Computed values

1. PbFCl-type BaFCl, (001) plane strained biaxially by +1.6%: GGA-PBE lowest optical phonon at the zone centre (negative if imaginary) 75.97 cm⁻¹, mean electronic relative permittivity 2.903, long-wavelength refractive index (mean over directions) 1.704, birefringence (extraordinary less ordinary index) -0.005; vs experimental value: unstrained BaFCl (tetragonal, P4/nmm): refractive index 1.64 (at 589 nm)
2. Hf3Ti2N5 in Immm: PET-OMat-S (machine-learned potential) lowest optical phonon at the zone centre (negative if imaginary) 107.9 cm⁻¹
3. ScTlS<sub>2</sub> in P6<sub>3</sub>/mmc, (10-10) plane strained biaxially by +1%: GGA-PBEsol lowest optical phonon at the zone centre (negative if imaginary) 33.05 cm⁻¹, mean electronic relative permittivity 9.301, long-wavelength refractive index (mean over directions) 3.050
4. TiPt<sub>2</sub>Pd in P4mm: GGA-PBE lowest optical phonon at the zone centre (negative if imaginary) 65.25 cm⁻¹